Simulation summary

1. thermal ALD of Ir on Ir(211) using Ir(hfac)(CO)$_2$ followed by NH$_3$, doses: 10 Pa for 2 s then 100 Pa for 10 s, with 5 s purges, hfac: hexafluoroacetylacetonate: a mean-field microkinetic model on r2SCAN+rVV10//rev-vdW-DF2 (worse than guessing on published processes) (remark: this model missed its lab check; every site acts as a step edge in the model; the precursor already loosens a ligand as it lands; the model has no sink for the precursor's carbon, so any that stays limits growth) lowest temperature of the ALD window (scanned from 50 to 400 °C) 300 °C
2. reaction Ru(C6H6)(chd)* → Ru(C6H6)* + chd* on Al-terminated RuAl(100) precovered with 1.9 CH3CH(CH2)CH3 per nm², 1.61 nm² cell, chd: 1,3-cyclohexadiene: rev-vdW-DF2 (remark: this method missed its lab check on clean surfaces' barriers; no saddle, and the path may rise further) energy of the proposed path's top above the adsorbed reactant 3.03 eV, energy of the proposed path's top relative to the gas-phase reactant 2.25 eV
3. Al diffusion in bulk hcp Ru: r2SCAN meta-GGA (remark: this method missed its lab check) energy of the substitutional Al above the most stable state of Al there 0.00 eV, energy of the pair of substitutional Al and a vacancy on Ru sites above the most stable state of Al there 2.63 eV
4. amorphous HfO$_2$/amorphous InGa$_3$Zn$_2$O$_8$ heterostructure, O atom (bonded to 1 Zn at 1.93 Å and 2 Hf at 2.02 to 2.15 Å; 3.5 Å from the defect's centre; 1.9 Å into the amorphous HfO2 from the interface) at an O vacancy (charge 0; 1.1 Å into the amorphous HfO2 from the interface) in a stack: r2SCAN ΔSCF on HSE06 geometries (remark: atoms' shifts narrowly missed their lab check; one small model of the interface) core-level O 1s binding-energy shift (relative to the mean line inside the amorphous HfO2 without the defect) -0.14 eV
5. hydrogenated a-C containing 36 atom % H (C$_{96}$H$_{54}$ supercell), reaction C=C + HBr → C(Br)-CH of one molecule with one C=C bond, at one 1.34 Å bond picked for a low transition state, with the attacked C bonded to 3 C, and the double bond's other C to 1 H and 2 C at angles of 119° and 126° to the bond: r2SCAN+rVV10 (remark: the glass is a bond-switching model) zero-point correction to the energy of the molecule beside the bond before it reacts (relative to the free gas and the empty glass) 0.06 eV, zero-point correction to the transition-state energy (relative to the free gas and the empty glass) 0.08 eV, zero-point correction to the reaction energy (from the free gas and the empty glass) 0.17 eV
6. monoclinic ZrO2 in P21/c, C on O's site next to Cl on O's site, charge 0, spin 1/2, on the O site with 4 Zr at a mean 2.21 Å and the O site with 3 Zr at a mean 2.09 Å, about C1 symmetry, nucleus: Zr with 6 O at 2.09 to 2.23 Å, 1 C at 2.27 Å and 1 Cl at 3.24 Å, 2.27 Å from the atom with the most spin: r2SCAN on HSE06 geometries (remark: this charge is never the stable one; the isotropic part is numerically unsure by about 3 MHz; the isotropic part lacks core polarization; in a test radical the isotropic part was over 25% off the all-electron value) isotropic ⁹¹Zr hyperfine coupling a 9.11 MHz
7. a-Si:H with 10 at.% H (H$_{12}$Si$_{108}$ model), reaction Si-Si + HCl → Si-Cl + H-Si of one molecule with one Si-Si bond, at one 2.41 Å bond picked as typical, with the attacked Si bonded to 4 Si, and the leaving Si to 4 Si at angles of 90°, 107° and 118° to the bond: r2SCAN on r2SCAN+rVV10 geometries (remark: not checked against measurements; a learned potential made the glass; some cells of the glass have a lower form) energy of the molecule beside the bond before it reacts (relative to the free gas and the empty glass) 0.63 eV
8. amorphous Ga-Zn oxide (Ga:Zn = 5:1), Zn atom (bonded to 5 O; 3.23 Å from the defect) at interstitial H (charge -1; as a hydroxyl; nearest metals Ga at 2.5 Å, Ga at 2.5 Å, Ga at 2.5 Å, Zn at 2.6 Å and Ga at 3.2 Å): r2SCAN meta-GGA (remark: such values missed their lab check; a learned potential made the glass; metals trap two of the electrons) quadrupole coupling C_Q of ⁶⁷Zn 21.5 MHz, field-gradient asymmetry η 0.57
9. gas-phase abstraction reaction between Ir(Me-amd)(CO)$_2$ and NH$_2$ producing Ir(CH$_3$NC(CH$_2$)NCH$_3$)(CO)$_2$ plus NH$_3$, Me-amd: N,N'-dimethylacetamidinate: transition-state theory with Eckart tunneling on PBE0-D3(BJ)//ωB97X-D3(BJ) (remark: not checked against measurements) log10 of the rate constant in cm³ molecule⁻¹ s⁻¹ (100 °C, high-pressure limit) -14.8, log10 of the rate constant in cm³ molecule⁻¹ s⁻¹ (200 °C, high-pressure limit) -14.6, log10 of the rate constant in cm³ molecule⁻¹ s⁻¹ (300 °C, high-pressure limit) -14.3, log10 of the rate constant in cm³ molecule⁻¹ s⁻¹ (400 °C, high-pressure limit) -14.1
10. gas-phase dissociation MgCp(CF3) → Mg(CF3) + Cp: r2SCAN-D4//ωB97X-D3(BJ) (remark: not checked against measurements) bond dissociation energy at 0 K 3.48 eV
11. amorphous In-Ga-Zn-O (In:Ga:Zn = 5:1:6), O atom (bonded to 1 In and 3 Zn; 3.43 Å from the defect) at an O vacancy (charge +2; the missing O was bonded to 4 Zn; nearest metals Zn at 2.0 Å, Zn at 2.1 Å, Zn at 2.1 Å, Zn at 2.3 Å and Ga at 3.3 Å): r2SCAN meta-GGA (remark: not checked against measurements; a learned potential made the glass; without the cell's charged background, about 0.2 eV higher per unit of positive charge; with the core hole its sign may differ) initial-state O 1s binding-energy shift (relative to its element's mean in the defect-free film) 0.39 eV, initial-state O 1s binding-energy shift (relative to the same atom without the defect) 0.17 eV
12. a-InZnO (In:Zn = 1:3), O atom (bonded to 2 In and 1 Zn at 1.94 to 2.14 Å), defect-free, quenched sample 5: HSE06 on r2SCAN geometries (remark: such values missed their lab check; a learned potential made the glass; the sign means little, as η is near 1) quadrupole coupling C_Q of ¹⁷O 4.02 MHz
13. amorphous In-Ga-Zn-O (In:Ga:Zn = 3:2:1), In atom (bonded to 5 O at 2.07 to 2.30 Å) (the 2nd highest in coupling of 3 such), defect-free, quenched sample 3: HSE06 on r2SCAN geometries (remark: such values missed their lab check, which had only other elements; a learned potential made the glass) quadrupole coupling C_Q of ¹¹⁵In -174 MHz
14. a-InGaO (In:Ga = 3:1), O atom (bonded to 4 In; 2.58 Å from the defect) at an O vacancy with one H 3.7 Å away (charge -1; as H on metal; the missing O was bonded to 2 In and 1 Ga; the metals nearest to the vacant site are In at 2.0 Å, In at 2.0 Å, In at 3.4 Å, In at 3.4 Å and In at 3.5 Å): r2SCAN meta-GGA (remark: such values missed their lab check; a learned potential made the glass; metals trap two of the electrons, and in HSE06 such forms are almost never as stable as charge +1) quadrupole coupling C_Q of ¹⁷O -1.92 MHz, field-gradient asymmetry η 0.54
15. Ga vacancy near the interface between Al$_2$O$_3$ and Ga-terminated GaAs(001), 0.1 Å into the GaAs from interface 1, the upper cation-terminated (001) face of GaAs against Al2O3, at a site bonded to 2 As + 3 O: HSE06 hybrid DFT (remark: one site in one model; a metastable level; includes a wider rearrangement of the stack; not converged with the cell's size; this method missed its lab check) transition level above valence band of GaAs (0/-1) 0.02 eV, transition level below conduction band of GaAs (0/-1) 1.23 eV, transition level above valence band of amorphous Al2O3 (0/-1) 2.78 eV, transition level below conduction band of amorphous Al2O3 (0/-1) 2.66 eV, transition level above valence band of GaAs (-1/-2) 0.87 eV, transition level below conduction band of GaAs (-1/-2) 0.38 eV
16. BPSG oxide with atomic ratios B/Si = 3/14 and P/Si = 2/14 (simulation cell Si$_{28}$B$_6$P$_4$O$_{75}$), reaction Si-O + CH3OH → Si-OCH3 + H-O of one molecule with one Si-O bond, at one 1.62 Å bond picked as typical, with the attacked Si bonded to 4 O, and the leaving O to 2 Si at an angle of 143° to the bond: r2SCAN on r2SCAN+rVV10 geometries (remark: the same calculation in r2SCAN+rVV10 missed its lab check on reaction energies; the glass is a bond-switching model) reaction energy (from the free gas and the empty glass, negative if favourable) 0.81 eV